First-principles data

At the DFT-r2SCAN level, Li2PdSi [F-43m, No. 216] shows a computed electronic band gap of 0.00 eV.
According to DFT-HSE06, Na2MgSnS4 [P2/m] has a computed electronic band gap of 1.63 eV.
At the DFT-HSE06 level, Na3(BF4)F2 [I-4, No. 82] shows a computed electronic band gap of 8.16 eV.
At the G0W0 with spin-orbit coupling level, BeGa2Te4 [I-4, No. 82] shows a computed electronic band gap of 1.63 eV.